trigonal SrCa2P2 [P-3m1, no. 164] / HSE / calculated band gap Eg 2.32 eV
orthorhombic LaNiCu2Zn [Imm2, no. 44] / r²SCAN / calculated band gap Eg 0.00 eV
La2Ti3O9 [P63/m] / r²SCAN / calculated band gap Eg 4.37 eV
monoclinic Ba3SrCa2S6 [C2/m, no. 12] / r2SCAN+rVV10 / calculated band gap Eg 2.47 eV
orthorhombic Ca2LaNi [Cmcm, no. 63] / r²SCAN / calculated band gap Eg 0.00 eV
NaLi2AsS4 [Pmn21] / HSE / calculated band gap Eg 3.36 eV
tetragonal SrEu2SbBr3 [P4/mmm, no. 123] / HSE / calculated band gap Eg 1.18 eV
orthorhombic K4BaBr6 [Cmcm, no. 63] / HSE / calculated band gap Eg 5.51 eV
monoclinic Cs2K3TlBr6 [C2/m, no. 12] / HSE / calculated band gap Eg 4.76 eV
trigonal Ba3CaPb2O6 [P-3m1, no. 164] / r²SCAN / calculated band gap Eg 2.71 eV
triclinic C10H6Cl4GaNSe2 [P-1, no. 2] / HSE / calculated band gap Eg 1.73 eV
HfNi4Al3 [R-3m] / r²SCAN / calculated band gap Eg 0.00 eV
Sr2N2S [C2/c] / HSE / calculated band gap Eg 1.64 eV
orthorhombic TaC2H6SeCl5 [Cmc2_1, no. 36] / HSE / calculated band gap Eg 3.23 eV
orthorhombic BaSr2PbS4 [Imma, no. 74] / HSE / calculated band gap Eg 3.22 eV
trigonal TlInPaCl6 [P-31c, no. 163] / HSE / calculated band gap Eg 3.38 eV
tetragonal BaNiSn2Ge [I4mm, no. 107] / r²SCAN / calculated band gap Eg 0.00 eV
monoclinic RbCeSnSe3 [P2_1/m, no. 11] / HSE / calculated band gap Eg 1.55 eV
CuZrSnS4 [Imma] / HSE / calculated band gap Eg 0.00 eV
hexagonal RbLiCrO4 [P6_3, no. 173] / r²SCAN / calculated band gap Eg 3.27 eV
Fr2OsCl6 [Fm-3m] / HSE / calculated band gap Eg 1.60 eV
trigonal K2LiRhH6 [P-3m1, no. 164] / HSE / calculated band gap Eg 4.46 eV
monoclinic Tl2NpI4Br2 [C2/m, no. 12] / HSE / calculated band gap Eg 2.28 eV
Pb3(AsO4)Br3 [R3m] / HSE / calculated band gap Eg 4.54 eV
monoclinic Gd2V2O7 [C2, no. 5] / r2SCAN+U / calculated band gap Eg 0.75 eV
monoclinic Cs2CmCl8 [C2/m, no. 12] / HSE / calculated band gap Eg 0.47 eV
orthorhombic NiSBr [Pmmn, no. 59] / HSE / calculated band gap Eg 0.06 eV
cubic Cs2KGdBr6 [Fm-3m, no. 225] / HSE / calculated band gap Eg 5.42 eV
Na2Ag2ThS4 [C2/m] / HSE / calculated band gap Eg 2.57 eV
MnP3O9 [Cc] / r2SCAN+U / calculated band gap Eg 1.59 eV
tetragonal Pb2InI5 [I4/mcm, no. 140] / HSE / calculated band gap Eg 2.41 eV
PdSi2 [Cmce] / r²SCAN / calculated band gap Eg 0.00 eV